amorphous HfO2 with 6.7 OH per nm², reaction O-[C5H13O2Si]* + Ru(EtCp)2 → O-Ru(EtCp)* + [C5H13O2Si]EtCp* (Ru(EtCp)2 = bis(ethylcyclopentadienyl)ruthenium) at a full inhibitor layer of trimethoxy(propyl)silane (bound by Si(nPr)(OMe)3 + H* → SiC5H13O2* + CH4O; 2.5 per nm²), less one molecule per cell,, 1.19 nm² cell by optB88-vdW//r²SCAN+rVV10 (remark: not checked against measurements; from a constrained structure, not a true saddle; one patch of a glass that a learned potential made) -> TS energy relative to separated reactants 4.35 eV, transition-state energy relative to the adsorbed state 5.62 eV
amorphous Si₃N₄ with surface densities of 4.3 NH₂ and 4.3 NH per nm², reaction N-H* + HfCl4 → N-HfCl3* + HCl at a full inhibitor layer of acetic acid (bound by AcOH + NH2* → C2H3O2* + NH3; 4.3 per nm²), less one molecule per cell,, 1.16 nm² cell by ωB97M-V//r²SCAN+rVV10 (remark: not checked against measurements; its edge-sharing tetrahedra may be unusually reactive; one patch of a glass that a learned potential made; the slab has a lower form) -> TS energy relative to separated reactants -0.68 eV, transition-state energy relative to the adsorbed state 1.64 eV, shift of the transition-state energy by the inhibitor, inhibited less uninhibited surface, each at its best site 0.65 eV, energy of the adsorbed products relative to the separated reactants -0.86 eV, reaction energy from the separated reactants to the separated products -0.75 eV
clean ruthenium (0001) surface, reaction HfCl4 → HfCl3* + Cl* at a full inhibitor layer of butanethiol (bound by BuSH → C4H9S* + ½ H2; 5.7 per nm²), 1.57 nm² cell by rev-vdW-DF2//r²SCAN+rVV10 (remark: not checked against measurements; the inhibitors move aside, over an unknown barrier; the top may be a constrained point on the way into the layer) -> TS energy relative to separated reactants 1.96 eV, shift of the transition-state energy by the inhibitor, inhibited less uninhibited surface, each at its best site 4.29 eV
amorphous SiO₂ surface bearing 4.1 OH groups per nm², reaction O-H* + Si2Cl6 → O-Si(SiCl3)Cl2* + HCl at a full inhibitor layer of (dimethylamino)trimethylsilane (bound by SiMe3(NMe2) + H* → SiC3H9* + C2H7N; 2.8 per nm²), 1.45 nm² cell by HSE06-D3(BJ)//r²SCAN+rVV10 (remark: not checked against measurements; one patch of a glass that a learned potential made; the slab has a lower form) -> TS energy relative to separated reactants 1.97 eV, transition-state energy relative to the adsorbed state 2.61 eV, shift of the transition-state energy by the inhibitor, inhibited less uninhibited surface, each at its best site 2.02 eV, energy of the adsorbed products relative to the separated reactants 0.66 eV, reaction energy from the separated reactants to the separated products 0.90 eV
amorphous TiO₂ surface bearing 4.1 OH groups per nm², reaction O-H* + Ru(EtCp)2 → O-Ru(EtCp)* + EtCpH (Ru(EtCp)2 = bis(ethylcyclopentadienyl)ruthenium) at a full inhibitor layer of aniline (bound by aniline + OH* → C6H6N* + H2O; 2.7 per nm²), less one molecule per cell,, 1.46 nm² cell by optB88-vdW//r²SCAN+rVV10 (remark: not checked against measurements; an unconfirmed saddle; one patch of a glass that a learned potential made) -> TS energy relative to separated reactants 0.45 eV, transition-state energy relative to the adsorbed state 1.85 eV, shift of the transition-state energy by the inhibitor, inhibited less uninhibited surface, each at its best site 0.42 eV
clean tungsten (110) surface, reaction Hf(OtBu)4 → C16H35HfO4* + H* (by C-H scission; Hf(OtBu)4 = tetrakis(tert-butoxo)hafnium) at a full inhibitor layer of (dimethylamino)trimethylsilane (bound by SiMe3(NMe2) → SiC5H14N* + ½ H2; 2.0 per nm²), less one molecule per cell,, 1.48 nm² cell by r²SCAN+rVV10 (remark: not checked against measurements) -> TS energy relative to separated reactants -0.64 eV, transition-state energy relative to the adsorbed state 0.69 eV, shift of the transition-state energy by the inhibitor, inhibited less uninhibited surface, each at its best site 2.27 eV, energy of the adsorbed products relative to the separated reactants -1.86 eV
amorphous MoO₃ slab with a surface OH density of 4.1 per nm², modeling the native oxide on molybdenum, reaction O-[C3H9Si]* + HfCl4 → O-HfCl3* + [C3H9Si]Cl at a full inhibitor layer of (dimethylamino)trimethylsilane (bound by SiMe3(NMe2) + H* → SiC3H9* + C2H7N; 2.7 per nm²), 1.46 nm² cell by HSE06-D3(BJ)//r²SCAN+rVV10 (remark: not checked against measurements; an unconfirmed saddle; one patch of a glass that a learned potential made) -> TS energy relative to separated reactants 0.70 eV, transition-state energy relative to the adsorbed state 1.64 eV
bare Cu(111), reaction RuO4 → RuO3* + O* at a full inhibitor layer of butanethiol (bound by BuSH → C4H9S* + ½ H2; 6.1 per nm²), 1.48 nm² cell by r²SCAN+rVV10 (remark: not checked against measurements; from a constrained structure, not a true saddle; includes a rearrangement of the surface; the inhibitors move aside, over an unknown barrier; the top may be a constrained point on the way into the layer) -> TS energy relative to separated reactants 0.26 eV, shift of the transition-state energy by the inhibitor, inhibited less uninhibited surface, each at its best site 3.07 eV
amorphous Zr2Al2O7, reaction Zr-O + H2O → Zr-OH + H-O of one molecule with one Zr-O bond, at one 2.18 Å bond picked for a low transition state, with the attacked Zr bonded to 6 O, and the leaving O to 3 Zr at angles of 104° and 133° to the bond by r²SCAN on r²SCAN+rVV10 geometries (remark: barely checked against measurements; a learned potential made the glass; other bonds change too; probably about 0.2 eV too low, to judge by coupled cluster on molecules; the search is unsure in glasses with a metal; the attacked bond doesn't fully break; a higher saddle may lie on the way) -> energy of the activated complex relative to the free gas and the bare glass 0.20 eV
amorphous Al₂O₃ surface bearing 7.2 OH groups per nm², reaction GeCl4 → GeCl3* + Cl*, 1.11 nm² cell by r²SCAN+rVV10 (remark: this method missed its lab check on barriers; a lower path may exist; one patch of a glass that a learned potential made; the saddle may be that of another motion; the slab has a lower form) -> TS energy relative to separated reactants -0.07 eV
hydrogenated amorphous silicon carbide (a-SiC:H, 42 at.% H, Si₄₀C₄₄H₆₀ cell), reaction Si-C + NH3 → Si-NH2 + H-C of one molecule with one Si-C bond, mean over 3 typical bonds by r²SCAN+rVV10 (remark: barely checked against measurements; the glass is a bond-switching model; probably about 0.2 eV too low, to judge by coupled cluster on molecules) -> energy of the activated complex relative to the free gas and the bare glass 3.65 eV, transition-state energy above the molecule's lowest state beside the bond 3.16 eV
bare TiN(100), reaction HfCl4 → HfCl3* + Cl* at a full inhibitor layer of aniline (bound by aniline → C6H6N* + ½ H2; 4.5 per nm²), less one molecule per cell,, 1.78 nm² cell by optB88-vdW//r²SCAN+rVV10 (remark: not checked against measurements; from a constrained structure, not a true saddle; the top may be a constrained point on the way into the layer) -> TS energy relative to separated reactants -0.29 eV, shift of the transition-state energy by the inhibitor, inhibited less uninhibited surface, each at its best site 1.55 eV
amorphous ZrO₂ network, reaction Zr-O + H2 → Zr-H + H-O of one molecule with one Zr-O bond, at one 2.13 Å bond picked as typical, with the attacked Zr bonded to 6 O, and the leaving O to 3 Zr at angles of 110° and 143° to the bond by rev-vdW-DF2 on r²SCAN+rVV10 geometries (remark: barely checked against measurements; a learned potential made the glass; other bonds change too; probably about 0.2 eV too low, to judge by coupled cluster on molecules; the search is unsure in glasses with a metal; the attacked bond doesn't fully break) -> energy of the activated complex relative to the free gas and the bare glass 2.18 eV, transition-state energy above the molecule's lowest state beside the bond 0.68 eV
hydrogenated amorphous silicon nitride (SiN:H) with 20% H (modelled as Si44N62H26), reaction Si-H + HF → Si-F + H2 of one molecule with one Si-H bond, at one 1.47 Å bond picked as typical, with the attacked Si bonded to H at 1.47, N at 1.74, N at 1.75 and N at 1.77 Å, and the leaving H to 1 Si by r²SCAN+rVV10 (remark: barely checked against measurements; the glass is a bond-switching model; probably about 0.2 eV too low, to judge by coupled cluster on molecules) -> energy of the activated complex relative to the free gas and the bare glass 1.18 eV, transition-state energy above the molecule's lowest state beside the bond 1.97 eV
clean C54-TiSi₂(001), reaction [CH3O]* + Ru(tmm)(CO)3 → [CH3O]Ru(tmm)(CO)2* + CO (Ru(tmm)(CO)3 = tricarbonyl(trimethylenemethane)ruthenium) at a full inhibitor layer of trimethoxy(propyl)silane (bound by Si(nPr)(OMe)3 → SiC5H13O2* + CH3O*; 1.3 per nm²), 1.57 nm² cell by rev-vdW-DF2//r²SCAN+rVV10 (remark: not checked against measurements; a higher saddle may lie on the way; a spectator ligand has slipped on or left its metal; an unconfirmed saddle; the slab has a lower form) -> TS energy relative to separated reactants 0.49 eV, transition-state energy relative to the adsorbed state 1.09 eV